Rh8In in I4/mmm by PBEsol -> lowest optical phonon frequency at Γ (imaginary shown as negative) 124.6 cm^-1
Ru2NiCuAl4 intermetallic in I4mm, #107 by PBEsol -> lowest optical phonon frequency at Γ (imaginary shown as negative) 148.8 cm^-1